Calculated properties

## ZnAs2 (100) [P2_1/c] covered by Au (111) [Fm-3m]
r2SCAN+rVV10 results
shortest distance across: 2.47 Å
interface dipole: 0.919 eV

## Bi2GeO5 (Cmc2_1, No. 36)
r2SCAN results
bulk modulus: 67 GPa

## 4H-SiC/a-Sc0.6Al0.4O1.5 interface
dielectric-dependent PBE0 results
remark: a learned potential made the glass
theoretical insulator gap: 6.45 eV

## Zr2Fe (I4/mcm, No. 140)
r2SCAN results
formation energy: 0.01 eV per atom

## ZrS2/PtSeS vdW heterojunction
r2SCAN+rVV10 with HSE06 band edges results
electron barrier from the lower sheet into the upper: -0.380 eV

## Sr2Cu3O5 (Cmmm)
r2SCAN+rVV10 results
mass that the first step takes up as Mg: 5.5 %

## In2Se3 (10-10) [P6_1] covered by Au (110) [Fm-3m]
r2SCAN+rVV10 results
remark: this method failed a lab check: work of separation
work of separation: 1.12 J/m²

## Ag3PO4 (110) [P-43n]/Cu2O (110) [Pn-3m] heterointerface
r2SCAN+rVV10 with HSE06 band edges results
valence offset (film less substrate): -0.755 eV
conduction offset (film less substrate): -0.938 eV

## MgWO4 (010) (wolframite structure)/CuPd (110) interface
r2SCAN+rVV10 results
remark: this method failed a lab check: a work of adhesion's change between two substrates
work of separation: 0.860 J/m²
work of adhesion (at most twice the metal's surface energy): 0.860 J/m²
contact angle: 124 degrees

## PtGeSe (010) [Pca2_1]/TiCoSb (100) [F-43m] heterointerface
r2SCAN+rVV10 with HSE06 band edges results
valence offset (film less substrate): 0.0199 eV
conduction offset (film less substrate): -0.483 eV

## HfO2 (101) [P4_2/nmc] covered by Ag2GeS3 (100) [Cmc2_1]
r2SCAN+rVV10 results
work of separation: 0.399 J/m²
shortest distance across: 2.48 Å
interface dipole: -0.258 eV

## Fd-3m CoAl2O4(110) on P31c Ge3N4(10-10)
r2SCAN+rVV10 with HSE06 band edges results
valence offset (film less substrate): -0.897 eV
conduction offset (film less substrate): 0.368 eV

## AlGaN2 (010) [Pmc2_1] [wurtzite (10-10)] covered by BeS (100) [F-43m]
r2SCAN+rVV10 results
work of separation: 1.87 J/m²
shortest distance across: 1.61 Å
interface dipole: 0.388 eV

## AuBr (001) [P4_2/ncm] covered by BaO (100) [Fm-3m]
r2SCAN+rVV10 results
work of separation: 0.330 J/m²
shortest distance across: 3.14 Å
interface dipole: -1.00 eV

## AlN/GaN on AlN(0001)
HSE06 + spin-orbit coupling results
electron barrier from the first layer into the second: -1.42 eV
theoretical first layer's gap: 5.64 eV
theoretical second layer's gap: 3.32 eV
measured: the interface of GaN with AlN: conduction band offset = 2.05 eV (in size, along [0001])

## WC (10-10) [P-6m2] covered by NbB2 (10-11) [P6/mmm]
r2SCAN+rVV10 results
work of separation: 3.81 J/m²
shortest distance across: 1.60 Å
contact potential: -1.02 eV